Computed values

[PBEsol on rescaled r2SCAN geometries] TaN (P-6m2), free-standing 1.23 nm diameter [10-10] nanowire, Ta28N28 per period, 56 atoms in total: largest local magnetic moment on any atom = 0.14 μ_B, minimum atomic magnetic moment m_min (negative when opposite to the largest moment) = -0.06 μ_B, summed site magnetic moments Σm_i per 56-atom cell = 0.46 μ_B
[DFT-r2SCAN] RuAl (Pm-3m), free-standing 1.48 nm thick (110) film, 7 monolayers (remark: magnetic here, unlike the bulk, perhaps spuriously; functionals differ widely on its moments): largest local magnetic moment on any atom = 0.27 μ_B, minimum atomic magnetic moment m_min (negative when opposite to the largest moment) = -0.07 μ_B, summed site magnetic moments Σm_i per 14-atom cell = 0.47 μ_B
[RPBE on rescaled r2SCAN geometries] CoSi (P2_13), free-standing 0.43 nm diameter [100] nanowire, Co3Si3 per period, 6 atoms in total (remark: partly reconstructed from the ideal cut; functionals differ widely on its moments): largest local magnetic moment on any atom = 1.03 μ_B, minimum atomic magnetic moment m_min (negative when opposite to the largest moment) = -0.89 μ_B, summed site magnetic moments Σm_i per 6-atom cell = 0.95 μ_B
[DFT-r2SCAN] Rh (Fm-3m), free-standing 0.67 nm thick (110) film, 5 atomic layers thick, top surface covered by an ordered fluorine overlayer at 9.8 atoms nm⁻² (remark: magnetic here, unlike the bulk, perhaps spuriously; functionals differ widely on its moments): largest local magnetic moment on any atom = 0.98 μ_B, minimum atomic magnetic moment m_min (negative when opposite to the largest moment) = -0.38 μ_B, summed site magnetic moments Σm_i per 6-atom cell = 1.25 μ_B
[DFT-r2SCAN] RhAl (Pm-3m), free-standing 0.63 nm thick (110) film, 3 atomic layers thick, top surface covered by an ordered nitrogen overlayer at 8 atoms nm⁻² (remark: magnetic here, unlike the bulk, perhaps spuriously; functionals differ widely on its moments; the adsorbed layer is unstable against desorbing as molecules): largest local magnetic moment on any atom = 0.21 μ_B, minimum atomic magnetic moment m_min (negative when opposite to the largest moment) = -0.01 μ_B, summed site magnetic moments Σm_i per 7-atom cell = 0.31 μ_B
[RPBE on rescaled r2SCAN geometries] Mo (Im-3m), free-standing 1.1 nm thick (100) film, 7 atomic layers thick, top surface covered by an ordered nitrogen overlayer at 10.1 atoms nm⁻²: largest local magnetic moment on any atom = 0.33 μ_B, minimum atomic magnetic moment m_min (negative when opposite to the largest moment) = -0.02 μ_B, summed site magnetic moments Σm_i per 8-atom cell = 0.34 μ_B
[RPBE on rescaled r2SCAN geometries] Ta (Im-3m), free-standing 1.33 nm diameter [110] nanowire, 36-atom repeat unit (remark: functionals differ widely on its moments): largest local magnetic moment on any atom = 0.11 μ_B, minimum atomic magnetic moment m_min (negative when opposite to the largest moment) = 0.00 μ_B, summed site magnetic moments Σm_i per 36-atom cell = 0.90 μ_B
[DFT-PBEsol] Fe (Im-3m), cleavage through a sheet of Sb on Fe sites in the (110) plane, 4.55 Sb per nm² or 1 per 4 primitive cells of the plane, neutral cell, cut between atomic planes 1.97 Å apart: maximum atomic moment m_max at a rigid cleavage opening of 0.25 Å = 2.44 μ_B, maximum atomic moment m_max at a rigid cleavage opening of 0.45 Å = 2.49 μ_B, maximum atomic moment m_max at a rigid cleavage opening of 0.51 Å = 2.51 μ_B, maximum atomic moment m_max at a rigid cleavage opening of 0.65 Å = 2.53 μ_B, maximum atomic moment m_max at a rigid cleavage opening of 0.9 Å = 2.56 μ_B, maximum atomic moment m_max at a rigid cleavage opening of 1.4 Å = 2.57 μ_B
[RPBE on rescaled r2SCAN geometries] TiSi (Pnma), free-standing 0.82 nm diameter [001] nanowire, 18 atoms per repeat, as Ti9Si9: largest local magnetic moment on any atom = 0.60 μ_B, minimum atomic magnetic moment m_min (negative when opposite to the largest moment) = -0.13 μ_B, summed site magnetic moments Σm_i per 18-atom cell = 0.39 μ_B
[DFT-r2SCAN] Ir (Fm-3m), free-standing 0.82 nm diameter [110] nanowire, 10-atom repeat unit (remark: magnetic here, unlike the bulk, perhaps spuriously; functionals differ widely on its moments): largest local magnetic moment on any atom = 0.57 μ_B, minimum atomic magnetic moment m_min (negative when opposite to the largest moment) = 0.06 μ_B, summed site magnetic moments Σm_i per 10-atom cell = 2.82 μ_B
[DFT-PBEsol] Co (P6_3/mmc), cleavage through a sheet of Nb on Co sites in the (0001) plane, 4.78 Nb atoms/nm² (1 per 4 primitive surface cells), charge-neutral supercell, cleaved between atomic layers 1.98 Å apart: maximum atomic moment m_max at a rigid cleavage opening of 0.25 Å = 1.70 μ_B, maximum atomic moment m_max at a rigid cleavage opening of 0.45 Å = 1.75 μ_B, maximum atomic moment m_max at a rigid cleavage opening of 0.56 Å = 1.77 μ_B, maximum atomic moment m_max at a rigid cleavage opening of 0.65 Å = 1.78 μ_B, maximum atomic moment m_max at a rigid cleavage opening of 0.9 Å = 1.79 μ_B, maximum atomic moment m_max at a rigid cleavage opening of 1.4 Å = 1.80 μ_B
[DFT-r2SCAN] Si (Fd-3m), cleavage through a sheet of interstitial N in the (111) plane, 1.95 N atoms/nm² (1 per 4 primitive surface cells), charge-neutral supercell, cleaved between atomic layers 2.36 Å apart: maximum atomic moment m_max at a rigid cleavage opening of 0.25 Å = 0.14 μ_B, maximum atomic moment m_max at a rigid cleavage opening of 0.45 Å = 0.12 μ_B, maximum atomic moment m_max at a rigid cleavage opening of 0.65 Å = 0.10 μ_B, maximum atomic moment m_max at a rigid cleavage opening of 0.9 Å = 0.16 μ_B, maximum atomic moment m_max at a rigid cleavage opening of 1.4 Å = 0.23 μ_B, maximum atomic moment m_max at a rigid cleavage opening of 2.2 Å = 0.26 μ_B
[RPBE on rescaled r2SCAN geometries] Ru (P6_3/mmc), free-standing 1.15 nm diameter [10-10] nanowire, 36-atom repeat unit (remark: functionals differ widely on its moments): largest local magnetic moment on any atom = 0.64 μ_B, minimum atomic magnetic moment m_min (negative when opposite to the largest moment) = -0.02 μ_B, summed site magnetic moments Σm_i per 36-atom cell = 4.02 μ_B
[PBEsol on rescaled r2SCAN geometries] TaP (I41md), free-standing 1.2 nm diameter [100] nanowire, 24 atoms per repeat, as Ta12P12 (remark: functionals differ widely on its moments; another spin state competes): largest local magnetic moment on any atom = 0.17 μ_B, minimum atomic magnetic moment m_min (negative when opposite to the largest moment) = -0.11 μ_B, summed site magnetic moments Σm_i per 24-atom cell = 0.09 μ_B
[PBEsol on rescaled r2SCAN geometries] Nb (Im-3m), free-standing 1.52 nm diameter [100] nanowire, 33-atom repeat unit (remark: functionals differ widely on its moments; its moments gain little, and may vanish with more k-points): largest local magnetic moment on any atom = 0.00 μ_B
[DFT-PBEsol] CoAl (Pm-3m), free-standing 0.45 nm diameter [100] nanowire, 4 atoms per repeat, as Al2Co2: largest local magnetic moment on any atom = 0.66 μ_B, minimum atomic magnetic moment m_min (negative when opposite to the largest moment) = -0.03 μ_B, summed site magnetic moments Σm_i per 4-atom cell = 1.26 μ_B
[RPBE on rescaled r2SCAN geometries] Cu (Fm-3m), free-standing 1.24 nm thick (111) film, 6 atomic layers, with 9 N atoms/nm² adsorbed in an ordered layer on the top face: largest local magnetic moment on any atom = 0.00 μ_B
[DFT-r2SCAN] TiAl (P4/mmm), free-standing 0.78 nm diameter [001] nanowire, indices of the four-atom cell, 12 atoms per repeat, as Al6Ti6 (remark: magnetic here, unlike the bulk, perhaps spuriously): largest local magnetic moment on any atom = 1.31 μ_B, minimum atomic magnetic moment m_min (negative when opposite to the largest moment) = -1.31 μ_B, summed site magnetic moments Σm_i per 12-atom cell = 0.00 μ_B
[RPBE on rescaled r2SCAN geometries] TiN (Fm-3m), free-standing 0.75 nm diameter [110] nanowire, 14 atoms per repeat, as Ti7N7: largest local magnetic moment on any atom = 0.57 μ_B, minimum atomic magnetic moment m_min (negative when opposite to the largest moment) = -0.03 μ_B, summed site magnetic moments Σm_i per 14-atom cell = 1.49 μ_B
[DFT-PBEsol] Pt (Fm-3m), free-standing 0.74 nm diameter [110] nanowire, 8-atom repeat unit (remark: functionals differ widely on its moments; another spin state competes): largest local magnetic moment on any atom = 0.15 μ_B, minimum atomic magnetic moment m_min (negative when opposite to the largest moment) = 0.06 μ_B, summed site magnetic moments Σm_i per 8-atom cell = 0.77 μ_B
[RPBE on rescaled r2SCAN geometries] IrAl (Pm-3m), free-standing 0.21 nm thick (110) film, 1 ML thick: largest local magnetic moment on any atom = 0.61 μ_B, minimum atomic magnetic moment m_min (negative when opposite to the largest moment) = -0.01 μ_B, summed site magnetic moments Σm_i per 2-atom cell = 0.60 μ_B
[DFT-r2SCAN] ZrN (Fm-3m), free-standing 1.19 nm thick (111) film, atomic layers: 9, termination: Zr on both faces (remark: magnetic here, unlike the bulk, perhaps spuriously): largest local magnetic moment on any atom = 0.37 μ_B, minimum atomic magnetic moment m_min (negative when opposite to the largest moment) = -0.06 μ_B, summed site magnetic moments Σm_i per 9-atom cell = 0.74 μ_B
[PBEsol on rescaled r2SCAN geometries] WSi2 (I4/mmm), free-standing 0.23 nm thick (110) film, 1 ML thick: largest local magnetic moment on any atom = 1.33 μ_B, minimum atomic magnetic moment m_min (negative when opposite to the largest moment) = -0.02 μ_B, summed site magnetic moments Σm_i per 3-atom cell = 1.29 μ_B
[PBEsol on rescaled r2SCAN geometries] TaAs (I4_1md), free-standing 0.67 nm thick (112) film, 6 atomic planes, top and bottom surfaces differ, upper one terminated by Ta (remark: functionals differ widely on its moments): largest local magnetic moment on any atom = 0.00 μ_B